Calculated properties

At the PBEsol level, Ca₂CdSbBi (Cmc2₁) shows a formation energy of -0.8 eV/atom.
According to SevenNet-0 (machine-learned potential), InNbO₃ (R-3) (remark: doubtful: it includes the strain energy of another functional's geometry) has a formation energy of -2.0 eV/atom.
According to LDA, SnSiGe2C4 (I212121) (remark: doubtful: it includes the strain energy of another functional's geometry) has a formation energy of 0.4 eV/atom.
According to SevenNet-l3i5+D3(BJ) (machine-learned potential), Ca₂BiSbSe₄F₂ (Imma) has a formation energy of -1.8 eV/atom.
According to PET-OMat-S (machine-learned potential), Sc₄Hf₅ZrCo₄ (P1) has a formation energy of -0.2 eV/atom.
According to r²SCAN, Nb4Ir5 (I4/mmm) (remark: doubtful: the cell's symmetry or starting geometry may have kept it from a lower structure) has a formation energy of -0.6 eV/atom.
At the PET-MAD-S 1.6 (machine-learned potential) level, MgHg₂S₃ (Cm) shows a formation energy of -0.7 eV/atom.
At the PBEsol level, URhSn (P-62m) shows a formation energy of -0.4 eV/atom.
According to LDA, Cd2Si2SbPAs2 (C2) (remark: doubtful: it includes the strain energy of another functional's geometry) has a formation energy of -0.1 eV/atom.
According to LDA, Po2Bi2S (R-3m) has a formation energy of -0.3 eV/atom.
At the r²SCAN level, Pb3Se2S (Cmcm) shows a formation energy of -0.6 eV/atom.
At the PBEsol level, Sc₂PdAg (Fm-3m) shows a formation energy of -0.6 eV/atom.
At the r2SCAN+D3(BJ) level, Zn₃SSeTe (Imm2) (remark: doubtful: it includes the strain energy of another functional's geometry) shows a formation energy of -0.7 eV/atom.
At the HSE06 level, Zr2VCo3 (P63/mmc) (remark: doubtful: it includes the strain energy of another functional's geometry) shows a formation energy of 0.0 eV/atom.
At the HSE06 level, Y₅AuTe₄ (I4/m) (remark: doubtful: it includes the strain energy of another functional's geometry) shows a formation energy of -1.4 eV/atom.
According to r²SCAN, SrVZnF₆ (P312) has a formation energy of -3.3 eV/atom.
At the BLYP level, Zr₃Ti₂Ag (P4/mmm) (remark: doubtful: it includes the strain energy of another functional's geometry) shows a formation energy of 0.0 eV/atom.
At the PET-OMAD-S (machine-learned potential) level, Hf3Zr4TiN8 (P3m1) shows a formation energy of -1.9 eV/atom.
At the r²SCAN level, PdGeS (Pca21) shows a formation energy of -0.5 eV/atom.
According to PBEsol, SrPtAuAl₅ (Imm2) has a formation energy of -0.6 eV/atom.
At the HSE06 level, TiAlBr₅Cl (P1) (remark: doubtful: it includes the strain energy of another functional's geometry) shows a formation energy of -1.3 eV/atom.
At the LDA level, Ru₄PdSi₅ (P4/mmm) (remark: doubtful: it includes the strain energy of another functional's geometry) shows a formation energy of -0.6 eV/atom.
At the PET-OMat-S (machine-learned potential) level, Au12Zn3Cu (Im-3m) shows a formation energy of -0.1 eV/atom.
According to r²SCAN, ScHf₂Zn₉ (C2/m) has a formation energy of -0.3 eV/atom.